We ran PBEsol ΔSCF on r2SCAN geometries on an indium atom occupying an aluminum lattice site (In_Al) in aluminum nitride (AlN) (charge 0, atom: N with 3 Al at 1.86 to 1.88 Å and 1 In at 2.09 Å, 2.1 Å from the defect) (remark: such values missed their lab check) and found that its N 1s core-level shift relative to the perfect crystal is -0.11 eV.

When an N atom (in ClH4HfN2; bonded to 2 H and Hf; one of 2 alike) of the adsorbed product of the step N-HfCl2(NH2)* + NH3 → N-HfCl(NH2)2* + HCl (earlier: HfCl4 binds at N-H and loses Cl as HCl, then NH3 replaces the grafted group's Cl with NH2, releasing HCl) on β-Si3N4(0001) (6.0 NH2/nm², 6.0 NH/nm²) (coverage 0.67 per nm²) is calculated with PBEsol ΔSCF on r2SCAN+rVV10 geometries (remark: not checked against measurements; the product may have lower forms), the N 1s chemical shift referenced to the nitrogen atom bonded to 3 H in the free NH3 molecule is -4.63 eV.

When an N atom (in C6H18N3Sn; bonded to 2 C and Sn, and to Hf of the surface) of the adsorbed product of the step O-H* + Sn(NMe2)4 → O-Sn(NMe2)3* + HNMe2 on hydroxylated m-HfO2(001) at a bridging OH coverage of 7.6 nm⁻² (coverage 0.95 per nm²) is calculated with HSE06 ΔSCF on r2SCAN+rVV10 geometries (remark: not checked against measurements; the product may have lower forms), the ΔE_B(N 1s) vs. gas-phase Sn[N(CH3)2]4 (N bonded to 2 C and Sn) is -0.12 eV.

When an N atom (in C12H33N4Zr; bonded to H, 2 C and Zr; donating an H bond to O) of reacted Zr(NEtMe)4 (turned into C12H33N4Zr (with H from the slab, on O)) on (0001) surface of α-quartz (SiO2) with 9.7 geminal silanol groups per nm² (coverage 0.70 per nm²) is calculated with r2SCAN ΔSCF on r2SCAN+rVV10 geometries (remark: not checked against measurements; other products may be lower), the N 1s CLS vs. N bonded to 2 C and Zr in gaseous tetrakis(ethylmethylamido)zirconium(IV) is 2.64 eV, the initial-state part of the N 1s shift (relative to N bonded to 2 C and Zr in gaseous Zr(NEtMe)4) is 2.63 eV and the final-state (screening) part of the N 1s shift (relative to N bonded to 2 C and Zr in gaseous Zr(NEtMe)4) is 0.01 eV.

When an N atom (in C10H31N5Ta, which has no bond to the surface; bonded to 2 C and Ta; N-C 1.45 Å, N-Ta 1.99 Å; one of 3 alike) of reacted Ta(NMe2)5 (turned into C10H31N5Ta (with H from the slab, with no bond to the surface)) on 1 ML H(fcc)/Ru(0001) (coverage 0.99 per nm²) is calculated with RPBE ΔSCF on r2SCAN+rVV10 geometries (remark: not checked against measurements; other products may be lower; the hole is probably overscreened in this small cell; a charge-transfer final state, so the main line may lie higher), the N 1s core-electron binding energy shift ΔCEBE relative to the mean over non-equivalent N atoms with 2 C and Ta as bonded neighbours in Ta(NMe2)5 vapour, after adding the work function of the surface without the adsorbate is 1.92 eV.

When the gallium vacancy next to a boron atom occupying a gallium lattice site (V_Ga–B_Ga) in gallium nitride (GaN) (charge -3, atom: N with 1 B at 1.50 Å and 2 Ga at 1.90 Å, 1.5 Å from the defect) is calculated with HSE06 ΔSCF on r2SCAN geometries (remark: such values missed their lab check), the N 1s core-level shift relative to the perfect crystal is -2.30 eV.

We ran HSE06 ΔSCF on an N atom (bonded to 3 Si at 1.70 to 1.84 Å; 1.7 Å from the defect's centre; 1.3 Å into the amorphous Si3N4 from the interface) at a Si dangling bond (backed by three N) (charge +1; 2.5 Å into the amorphous Si3N4 from the interface) in a stack of model structure 2 for Si3N4 capped with SiO2 (remark: atoms' shifts narrowly missed their lab check; one small model of the interface) and found that its ΔE_B(N 1s) referenced to the average line position inside the a-Si3N4 layer without the defect is 1.78 eV.

We ran r2SCAN ΔSCF on r2SCAN+rVV10 geometries on an N atom (in C6H18N3Ti; bonded to 2 C and Ti; one of 2 alike) of the adsorbed product of the step O-H* + Ti(NMe2)4 → O-Ti(NMe2)3* + HNMe2 on amorphous InGaZnO4 surface with OH at an areal density of 6.9 nm⁻² (coverage 0.86 per nm²) (remark: not checked against measurements; one small patch, and a learned potential made the glass; the surface is metastable, as it has a lower form; the product may have lower forms) and found that its N 1s binding energy shift relative to N bonded to 2 C and Ti in gas-phase TDMAT is -0.73 eV, its initial-state part of the N 1s shift (relative to N bonded to 2 C and Ti in gaseous Ti(NMe2)4) is 0.22 eV and its final-state (screening) part of the N 1s shift (relative to N bonded to 2 C and Ti in gaseous Ti(NMe2)4) is -0.95 eV.

When an N atom (bonded to 2 C and Hf; one of 2 alike) of intact adsorbed Hf(NMe2)4 on Mo(110), with half a layer of O in threefold hollows (2×1) (coverage 0.89 per nm²) is calculated with r2SCAN ΔSCF on r2SCAN+rVV10 geometries (remark: not checked against measurements; partly dissociated, with a bond stretched by over 18%; at best metastable, as a reacted form is lower; the hole is probably overscreened in this small cell), the N 1s core-electron binding energy shift (ΔCEBE) from N attached to 2 C and one Hf in an isolated Hf(NMe2)4 molecule after adding the work function of the surface without adsorbate is 0.10 eV and the final-state (screening) part of the N 1s shift (relative to N bonded to 2 C and Hf in gaseous Hf(NMe2)4, after adding the adsorbate-free surface's work function) is -1.39 eV.

We ran HSE06 ΔSCF on an N atom (bonded to 3 Si at 1.76 to 1.80 Å; 1.8 Å into the amorphous Si3N4 from the interface) in a stack of Si3N4 on GaN(1-100) (remark: atoms' shifts narrowly missed their lab check; one small model of the interface; includes this model's interface dipole) and found that its ΔE_B(N 1s) referenced to the average line position inside the GaN is -0.45 eV.

We ran r2SCAN ΔSCF on HSE06 geometries on an N atom (bonded to 3 Si at 1.61 to 1.73 Å; 3.4 Å from the defect's centre; 5.6 Å into the amorphous Si3N4 from the interface at the N face (000-1) of Al0.25Ga0.75N) at an N vacancy (charge 0; spin moment 1 μB; 3.4 Å into the amorphous Si3N4 from the interface at the metal face (0001) of Al0.25Ga0.75N) in a stack of Si3N4/Al0.25Ga0.75N (polar faces) (remark: atoms' shifts narrowly missed their lab check; one small model of the interface; the mean of any spin-split line; includes this model's interface dipole) and found that its ΔE_B(N 1s) with respect to the mean E_B inside the Al0.25Ga0.75N without the defect is -0.11 eV.

We ran r2SCAN ΔSCF on r2SCAN+rVV10 geometries on an N atom (bonded to 2 C and Al) of intact adsorbed Al(NMe2)3 on bare Si(100), with buckled dimers (p(2×2)) (coverage 0.85 per nm²) (remark: not checked against measurements) and found that its N 1s CLS (reference: N bonded to 2 C and Al in gas-phase Al(N(CH3)2)3) is -0.08 eV, its initial-state part of the N 1s shift (relative to N bonded to 2 C and Al in gaseous Al(NMe2)3) is 1.17 eV and its final-state (screening) part of the N 1s shift (relative to N bonded to 2 C and Al in gaseous Al(NMe2)3) is -1.25 eV.